DFT results

| crystal | system | theory | remark | result |
|---|---|---|---|---|
| Cu(110) (clean surface) | ordered monolayer of the amine C18H39N (R-NH2 → RNH2*, R = octadecyl) | BEEF-vdW on rev-vdW-DF2 geometries | this kind of calculation missed its lab check | surface coverage that minimizes the energy per molecule (out of 3.72, 4.46 and 5.58) 4.46 molecules/nm² |
| hydroxylated monoclinic HfO2(-111), with 2.3 terminal OH and 2.3 bridging OH per nm² | ordered monolayer of the silanetriol C12H28O3Si (O-H* + R-Si(OH)3 → O-Si(OH)2R* + H2O, R = dodecyl) | optB88-vdW on rev-vdW-DF2 geometries | this kind of calculation missed its lab check; the silanes aren't cross-linked; at one density or more, protons moved, so the layer isn't quite the equation's product; at one density or more, includes a rearrangement of the surface | grafting density that minimizes the energy per molecule (candidates 2.29 and 4.58) 2.29 molecules/nm² |
| bare ZrN(100) | ordered monolayer of the amine C4H11N (R-NH2 → RNH2*, R = butyl) | rev-vdW-DF2 | this kind of calculation missed its lab check | surface coverage that minimizes the energy per molecule (out of 3.18, 3.82 and 4.77) 3.18 molecules/nm² |
| Ir(111) (clean surface) | ordered monolayer of the phosphonic acid C10H6F17O3P (R-PO(OH)2 → RPO3H* + ½ H2, R = 1H,1H,2H,2H-perfluorodecyl) | r2SCAN+rVV10 on rev-vdW-DF2 geometries | this kind of calculation missed its lab check | surface coverage that minimizes the energy per molecule (out of 2.24, 2.62 and 3.14) 3.14 molecules/nm² |
| Rh(111) (clean surface) | ordered monolayer of the amine C18H39N (R-NH2 → RNH2*, R = octadecyl) | BEEF-vdW on rev-vdW-DF2 geometries | this kind of calculation missed its lab check | surface coverage that minimizes the energy per molecule (out of 4.02, 4.6 and 5.36) 5.36 molecules/nm² |
| bare (100)-oriented TiN surface | ordered monolayer of the carboxylic acid C12H25NO2 (R-COOH → RCOO* + ½ H2, R = 11-aminoundecyl) | rev-vdW-DF2 | this kind of calculation missed its lab check | surface coverage that minimizes the energy per molecule (out of 3.2, 3.74 and 4.48) 4.48 molecules/nm² |
| Ta(110) (clean surface) | ordered monolayer of C6H6O (R-OH → RO* + ½ H2, R = phenyl) | BEEF-vdW on rev-vdW-DF2 geometries | this kind of calculation missed its lab check; at one density or more, a ring has leant over, and binds through its carbons | surface coverage that minimizes the energy per molecule (out of 3.72, 4.35 and 5.21) 3.72 molecules/nm² |
| bare (10-10)-oriented GaN surface | ordered monolayer of the sulfonic acid C4H10O3S (R-SO3H → RSO3* + H*, R = butyl, H* on a surface anion) | rev-vdW-DF2 | this kind of calculation missed its lab check | surface coverage that minimizes the energy per molecule (out of 2.43, 3.04 and 4.06) 3.04 molecules/nm² |
| Ag(111) (clean surface) | ordered monolayer of the carboxylic acid C12H24O2 (R-COOH → RCOO* + ½ H2, R = undecyl) | r2SCAN+rVV10 on rev-vdW-DF2 geometries | this kind of calculation missed its lab check | surface coverage that minimizes the energy per molecule (out of 3.97, 4.63 and 5.56) 5.56 molecules/nm² |
| Nb(110) (clean surface) | ordered monolayer of the thiol C6H6S (R-SH → RS* + ½ H2, R = phenyl) | r2SCAN+rVV10 on rev-vdW-DF2 geometries | this kind of calculation missed its lab check; at one density or more, a ring has leant over, and binds through its carbons | surface coverage that minimizes the energy per molecule (out of 3.72, 4.34 and 5.21) 3.72 molecules/nm² |
| bare (110)-oriented NiAl surface | ordered monolayer of the thiol C18H38S (R-SH → RS* + ½ H2, R = octadecyl) | BEEF-vdW on rev-vdW-DF2 geometries | this kind of calculation missed its lab check | grafting density that minimizes the energy per molecule (candidates 3.46 and 4.33) 4.33 molecules/nm² |
| Pt(111) (clean surface) | ordered monolayer of the carboxylic acid C12H24O3 (R-COOH → RCOO* + ½ H2, R = 11-hydroxyundecyl) | BEEF-vdW on rev-vdW-DF2 geometries | this kind of calculation missed its lab check | surface coverage that minimizes the energy per molecule (out of 3.75, 4.28 and 5) 3.75 molecules/nm² |
| hydroxylated wurtzite ZnO(0001), with 5.6 bridging OH per nm² | ordered monolayer of the aminosilane C8H21NSi (O-H* + R-SiMe2(NMe2) → O-SiMe2R* + HNMe2, R = butyl) | r2SCAN+rVV10 on rev-vdW-DF2 geometries | this kind of calculation missed its lab check; the polar slab has an unscreened field | grafting density that minimizes the energy per molecule (candidates 2.22 and 2.77) 2.77 molecules/nm² |
| bare rutile GeO2(110) | ordered monolayer of the thiol C10H5F17S (R-SH → RS* + H*, R = 1H,1H,2H,2H-perfluorodecyl, H* on a surface anion) | BEEF-vdW on rev-vdW-DF2 geometries | this kind of calculation missed its lab check; sensitive to the slab's thickness | surface coverage that minimizes the energy per molecule (out of 2.24, 2.8 and 3.74) 2.80 molecules/nm² |